Simulation summary

Crystal	System	Theory	Remark	Isotropic ²⁹Si hyperfine coupling a [MHz]	Axial ²⁹Si hyperfine coupling b (A∥ = a + 2b) [MHz]
Si-I	Pd on a lattice site (Pd_Si), charge -1, spin 1/2, about C1 symmetry, nucleus: Si with 4 Si at 2.35 to 2.36 Å, 5.97 Å from the atom with the most spin	PBEsol on HSE06 geometries	not the lowest state that a search found; the ground state is unsure; the isotropic part lacks core polarization	-41.3	-3.15